Formula & Symmetry & Theory & Result \\
\hline
Zr6MnAg & I4/mmm & r²SCAN & largest local spin moment inside an integration sphere 3.50 μB \\
AlPt2PdZr3Mg2 & Amm2 & r²SCAN & shear modulus 46.8 GPa; modulus of elasticity 125 GPa; Poisson ratio (ν) 0.34; density ρ 8.42 g cm⁻³; bulk modulus 129 GPa; A^U 1.0 \\
Sn4Pt2La3 & C2/m & r²SCAN & DOS(E_F) 0.44 per eV per atom \\
CoCu3Cs2F12 & P1 & r²SCAN+U & average QTAIM atomic volume of Cs 36.7 Å3; average QTAIM atomic volume of Cu 8.1 Å3; average QTAIM atomic volume of Co 7.2 Å3; average QTAIM atomic volume of F 13.9 Å3 \\
AlYBa2O5 & P21/c & r²SCAN & average QTAIM atomic volume of Ba 24.0 Å3; average QTAIM atomic volume of Y 12.2 Å3; average QTAIM atomic volume of Al 3.6 Å3; average QTAIM atomic volume of O 16.2 Å3 \\
Zn2Sr2O2TeSe & P3m1 & HSE06 & calculated minimum direct band gap 1.94 eV; calculated electronic band gap E_g with SOC included 1.63 eV; calculated direct band gap with SOC 1.63 eV \\
HfTlPS5 & P-1 & r²SCAN+rVV10 & stiffness matrix element C45 -3.2 GPa; stiffness matrix element C46 1.6 GPa; stiffness matrix element C56 -1.0 GPa \\
ZnAuBa & P63/mmc & r²SCAN & ΔE_f -0.59 eV atom⁻¹ \\